Simulation summary

rMGGAC gives a neutral vacant Ni site (Va_Ni) in Al9Ni2Sr [P6/mmm] (24-atom supercell) a density of states within about 0.4 eV of the Fermi level of 0.294 states/eV per atom.

vdW-DF-cx predicts that Heusler Mn2VAl [Fm-3m] (remark: doubtful) has a density of states within about 0.4 eV of the Fermi level of 0.718 states/eV per atom, a spin polarisation near the Fermi level of -73.33 % and a largest spin moment on one atom of 1.311 μB. Experimentally, it has an ordered moment of 1.5 μB (L21, for Mn, 298 K, neutron powder diffraction).

hybrid DFT (HSE06) predicts that the (10-11) surface of Y4Ir2Pd [R-3m] (8.2 Å film) (remark: doubtful: it includes the strain energy of another functional's geometry) has a surface energy of 1.37 J/m².

PBEsol+DMFT predicts that a Pt atom occupying a Ni lattice site (Pt_Ni) in NiFe3 [Pm-3n] (dopant: Pt, 12.5%) has a largest lasting moment of a d shell in the paramagnet of 2.072 μB and a largest instantaneous moment of a d shell of 2.510 μB.

DFT (PBEsol) gives a Zn atom occupying a Cu lattice site (Zn_Cu) (site 3 of 3) in ordered YCu2Sn0.5Ge1.5 [C222] (1 out of 12) a density of states within about 0.4 eV of the Fermi level of 0.311 states/eV per atom.

HSEsol predicts that InPd2O4 [C2/c] has a density of states within about 0.4 eV of the Fermi level of 0.098 states/eV per atom.

DFT (r2SCAN) gives CuIr2Ta [I4/mmm] a lattice constant a of 4.011 Å, a lattice constant c of 7.185 Å, a density of 18.07 g/cm³, a mean distance to the nearest neighbour of 2.692 Å and a shortest distance between two atoms of 2.692 Å.

MS-PBEl predicts that Pt substituting for Au in Zr4AuSnC2 [P-6m2] (1 in 4) (remark: doubtful: it includes the strain energy of another functional's geometry) has a substitution energy of -0.29 eV.